cubic Cr3Ta3N in Fd-3m by DFT-r2SCAN → ρ 12.76 g/cm³, formation energy with respect to competing phases 40 meV atom⁻¹, cohesion energy 5.99 eV atom⁻¹, density of states at the Fermi level 0.60 per eV per atom
hexagonal perovskite Nb4Ba5O15 by DFT-r2SCAN → K0 122 GPa
tetragonal Al2MgTe4 in I-4 by r²SCAN+rVV10 → mean atomic volume 32 Å^3/atom
ilmenite-type ZnTiO3 in R-3 by derived from the RPA on the volume (on r²SCAN's orbitals) → RPA mass density 5.16 g/cm³ [experimental value: density = 5.12 g/cm³ (298 K)]
cubic KRb2AsBr6 in Fm-3m by DFT-HSE06 → calculated min. direct gap 3.68 eV
AgAlSnTe4 in I-4 by r²SCAN+rVV10 → ρ 5.50 g/cm³, formation energy with respect to competing phases 8 meV atom⁻¹, cohesion energy 3.22 eV atom⁻¹
orthorhombic CoDy6Te2 in Amm2 by DFT-r2SCAN (remark: 4f levels left out) → calculated Eg 0.0 eV
tetragonal YBaSb in I4/mmm, spin-unpolarized by DFT-r2SCAN → K0 36 GPa